Task: estimate the r2SCAN result for BaGeF<sub>6</sub> (R-3m).
Answer: formation energy -3.4 eV/atom

Task: estimate the a calculation of effective masses (r2SCAN on HSE06's structure, without spin-orbit coupling) result for rock-salt SrO (Fm-3m).
Answer: hole mass in the lightest direction 1.40 mₑ, hole mass in the heaviest direction 1.40 mₑ, holes' distance to the next band at their edge 0.00 eV, electrons' least distance to the next band, among the states near their edge 4.42 eV and holes' least distance to the next band, among the states near their edge 0.00 eV